* Ag3SeF2 in Immm: DFT-PBEsol lowest ω_opt(Γ) (< 0 if imaginary) 15.93 cm-1
* Fr3CsPt2H4 in Amm2, +3% biaxial strain in the (100) plane: DFT (r2SCAN) (remark: without LO-TO splitting) highest phonon wavenumber at q = 0 (without LO–TO splitting) 1957 cm-1